r2SCAN+rVV10 gives a wurtzite-phase GaN(0001) layer between two molybdenum (110) contacts held at the same potential (8 cation planes thick, bcc Mo strained to fit the film, abrupt single-domain model, at the interface that the polarization points toward) (remark: not checked against measurements; the film reconstructed here) an areal density of contacts between gallium in the film and molybdenum in the electrode of 27.4 per nm², a smallest interatomic separation between film-side Ga and electrode-side Mo of 2.67 angstrom and an average length of interfacial contacts between Ga atoms of the film and Mo atoms of the electrode of 2.96 angstrom.